a 4-layer stack of WSe2 in AbA BcB AbA BaB stacking, sites lettered from the bottom, anions in capitals | HSE06 on r2SCAN+rVV10 geometries (remark: not checked against measurements) | CBM weight on layer 1 from the bottom 10 % | CBM weight on layer 2 from the bottom 24 % | CBM weight on layer 3 from the bottom 43 % | CBM weight on layer 4 from the bottom 23 %
a 4-layer stack of BN in Ab Ca Ab Bc stacking, sites lettered from the bottom, anions in capitals | HSE06 on r2SCAN+rVV10 geometries (remark: not checked against measurements) | CBM weight on layer 1 from the bottom 6 % | CBM weight on layer 2 from the bottom 22 % | CBM weight on layer 3 from the bottom 39 % | CBM weight on layer 4 from the bottom 33 %
4-layer MoSe<sub>2</sub> with AbA BcB CbC BcB stacking, sites lettered from the bottom, anions in capitals | HSE06 on r2SCAN+rVV10 geometries (remark: not checked against measurements) | CBM weight on layer 1 from the bottom 15 % | CBM weight on layer 2 from the bottom 34 % | CBM weight on layer 3 from the bottom 37 % | CBM weight on layer 4 from the bottom 15 %
4-layer stack of InSe in AbbA CaaC BccB CbbC stacking, sites lettered from the bottom, anions in capitals | rev-vdW-DF2 with spin-orbit coupling (remark: not checked against measurements) | CBM weight on layer 1 from the bottom 26 % | CBM weight on layer 2 from the bottom 28 % | CBM weight on layer 3 from the bottom 26 % | CBM weight on layer 4 from the bottom 21 %